DFT results

Calculations on CaCu4As2 (No. 166) with r2SCAN meta-GGA yield a shear elastic modulus of 22 GPa and a Young's modulus of 61 GPa.
With r²SCAN+rVV10, we obtain for CsMgBi (P63/mmc) a shear elastic modulus of 13.5 GPa and a Young's modulus of 33.1 GPa.
Calculations on AlGeMoO6 (No. 65) with r²SCAN+U yield a shear elastic modulus of 144 GPa and a Young's modulus of 362 GPa.
With r2SCAN meta-GGA, we obtain for Nb2CBi (P-3m1) a shear elastic modulus of 40 GPa and a Young's modulus of 100 GPa.
With GGA-PBE, we obtain for Al4Si2C5 (No. 166) a shear elastic modulus of 130 GPa and a Young's modulus of 313 GPa.
With r2SCAN meta-GGA, we obtain for CaEr2O4 (No. 227) a shear elastic modulus of 51 GPa and a Young's modulus of 136 GPa.
Calculations on SrRh4SnAs2 (No. 123) (ISPIN = 1) with r2SCAN meta-GGA yield a shear elastic modulus of 52 GPa and a Young's modulus of 133 GPa.
Calculations on C15 LaIr2 with GGA-PBE yield a shear elastic modulus of 65.8 GPa and a Young's modulus of 175 GPa.
Calculations on CsCl-type ruthenium monosilicide with r2SCAN meta-GGA yield a shear elastic modulus of 119 GPa and a Young's modulus of 313 GPa.
Calculations on B6As3S (P-3m1) with r²SCAN+rVV10 yield a shear elastic modulus of 29.3 GPa and a Young's modulus of 73.4 GPa.
With r2SCAN meta-GGA, we obtain for damiaoite (PtIn2) a shear elastic modulus of 31.4 GPa and a Young's modulus of 85.8 GPa.
With GGA-PBE, we obtain for sodium hydrogen difluoride (No. 87) a shear elastic modulus of 4.2 GPa and a Young's modulus of 12 GPa.